Compound, Space group, System, Theory, Spread of O 1s binding energies across sites (HSE06) [eV]
Ba8Al16O31, P1, element: O, "HSE06, with a core hole", 0.57